DFT results

amorphous SiO$_2$ surface with 4.1 fluorine atoms per square nanometer, etch step (*O)2SiF2 + CF3(g) → (*O)SiF2• + *OCF3 (CF3• breaking the Si-O back bond, from the O side), at a site with one Si that starts bonded to F at 1.56, F at 1.58, O at 1.60 and O at 1.61 Å, whose 1.61 Å bond breaks, 1.45 nm² cell; HSE06-D3(BJ)//r2SCAN+rVV10 (remark: this method missed its lab check on barriers; a lower path may exist; one patch of a glass that a learned potential made; one site of one small amorphous model; semilocal DFT tends to lower or remove radicals' barriers; the surface is metastable, as it has a lower form); activation barrier (from the adsorbed state) 2.56 eV; transition-state energy (relative to the separated reactants) 2.35 eV; reverse barrier 0.56 eV; overall barrier (largest rise from any state to a later one) 2.56 eV